| crystal | symmetry | system | method | remark | result |
|---|---|---|---|---|---|
| Ti on W's site beside a vacancy of S in free-standing monolayer 2H-WS2 | - | - | HSE06 | such sites, shapes and spins missed their lab check | nearest-neighbour Ti–S distance in charge state +1 2.36 Å; Ti Bader charge, charge state +1 1.67 e; nearest-neighbour Ti–S distance in charge state 0 2.29 Å; Ti Bader charge, charge state 0 1.67 e; N_↑ − N_↓ (q = -1) 1 μB; nearest-neighbour Ti–S distance in charge state -1 2.36 Å |
| cubic cadmium sulfide | F-43m | Ti_i center | HSE06 | this charge state isn't settled | nearest-neighbour Ti–S distance, charge state +4 2.26 Å; nearest-neighbour Ti–S distance, charge state +3 2.37 Å; nearest-neighbour Ti–S distance, charge state +2 2.47 Å |